Simulation summary

HISS run on C8H5NiS5 (P21) finished: theoretical VBM–CBM gap = 1.50 eV
DFT (r2SCAN) run on Bi2 O6 Te1 (Cmce) finished: average volume per atom = 13.4 Å^3/atom
hybrid DFT (HSE06) run on VW (Cmmm) finished: density of states within about 0.2 eV of the Fermi energy = 0.682 states/eV per atom, average Fermi velocity = 6.219 10⁵ m/s
MACE-MPA-0 (machine-learned potential) run on anti-Ruddlesden-Popper Sr4Sb2O (remark: without LO-TO splitting) finished: highest phonon wavenumber at q = 0 (without LO–TO splitting) = 258 cm-1
HISS run on C6 N6 O3 (P21), at 6 gigapascals finished: theoretical minimum direct band gap = 4.198 eV
PBEsol+DMFT run on Fe1 Hf5 Mn4 (P4/mmm) finished: largest local d moment surviving at long times in the paramagnet = 0.674 μ_B, largest instantaneous d-shell magnetic moment = 1.996 μ_B, quasiparticle mass enhancement = 1.528
MACE-MPA-0+D3(BJ) (machine-learned potential) run on Ba3 O6 Pb1 Sr2 (C2) finished: average volume per atom = 19.5 Å^3/atom
WC run on Cr1 Ga1 (Pm-3m), +1.6% strain applied along the [111] axis finished: density of states within about 0.4 eV of the Fermi energy = 0.880 states/eV per atom, largest local magnetic moment (spin contribution) = 2.761 μ_B
HSE06+D3 run on ordered HfSe1.25S0.75 (Pm), Pm ordering, 46% unlike pairs finished: theoretical density = 6.696 g/cm3, mean nearest-neighbour distance = 2.583 Å, unit cell dimension a = 6.390 Å, lattice constant b = 3.692 Å, c-axis length = 12.83 Å, cell angle beta (conventional cell) = 99.06 deg
DFT-PBEsol run on AgSnBi (Cm) finished: theoretical density = 9.073 g/cm3, mean nearest-neighbour distance = 2.951 Å, unit cell dimension a = 8.348 Å, lattice constant b = 4.789 Å, c-axis length = 4.874 Å, cell angle beta (conventional cell) = 125.1 deg
EAM (force field) run on Co2 Ni1 Pt2 (Imm2), -0.75% isotropic strain within the (001) plane finished: ΔE vs. the undeformed cell = 1.178 meV per atom, average in-plane stress (σ_xx + σ_yy)/2 (tensile > 0) = -2.016 GPa
DFT (r2SCAN) run on Te1 Ti3 (Pm-3n) finished: density of states within about 0.2 eV of the Fermi energy = 1.438 states/eV per atom
DFT (LDA) run on Al1 O1 Sc3 (Pm-3m) finished: formation enthalpy = -1.74 eV per atom
hybrid DFT (HSE06) run on CaMn2P2 (I4/mmm), -0.5% biaxial strain in the (001) plane finished: net magnetic moment μ = 0.72 Bohr magnetons per atom
hybrid DFT (HSE06) run on Ba2VInAl2S8 (P-42m) finished: elastic modulus C44 = 12.90 GPa, largest local magnetic moment (spin contribution) = 1.832 μ_B, Poisson's ratio (Voigt–Reuss–Hill average) = 0.279, longitudinal sound speed in the polycrystalline material = 4.037 km/s, transverse wave speed c_T in a polycrystalline solid = 2.235 km/s, elastic Debye temperature θ_D = 246.5 K
DFT (LDA) run on Nb7 Sn1 (I4/mmm), -1.2% isotropic strain within the (110) plane finished: density of states within about 0.2 eV of the Fermi energy = 1.198 states/eV per atom